Si vacancy with added 2 H near the interface of SiO2 on the polar faces of 4H-SiC, interface 1 (SiO2 on the silicon face, (0001), of 4H-SiC), 0.7 Å into the 4H-SiC; HISS (remark: one site in one model; the defect moves or rebonds away from this site; includes a wider rearrangement of the stack; not checked against measurements); passivation reaction energy (negative if exothermic) exchanging atoms with H2 molecules (Fermi level at mid-gap of 4H-SiC) -2.46 eV
Si dangling bond (backed by two Si and one O) with added H near the interface of SiO2 on Si(001) under 1.5% biaxial tension, depth in Si = 0.8 Å, relative to interface 2; DFT-HSE06 (remark: one site in one model; a lower structure may be missing; this method missed its lab check); passivation reaction energy (negative if exothermic) exchanging atoms with H2 molecules (Fermi level at mid-gap of Si) -1.09 eV
N dangling-bond site backed by two Si with H added, close to the Si3N4/polar-GaN interfaces, GaN(0001)/a-Si3N4, Ga face, interface 1, distance 3.3 Å into a-Si3N4; HISS (remark: one site in one model; the defect moves or rebonds away from this site; a lower structure may be missing; not checked against measurements); passivation reaction energy (negative if exothermic) exchanging atoms with H2 molecules (Fermi level at mid-gap of GaN) -1.62 eV
an N dangling bond (backed by two Si) with added H near the interface of Si3N4 on the polar faces of Al0.25Ga0.75N, 3.3 Å into the amorphous Si3N4 from interface 1, the metal face, (0001), of Al0.25Ga0.75N against Si3N4; HISS (remark: one site in one model; the defect moves or rebonds away from this site; a lower structure may be missing; not checked against measurements); passivation reaction energy (negative if exothermic) exchanging atoms with H2 molecules (Fermi level at mid-gap of Al0.25Ga0.75N) -1.58 eV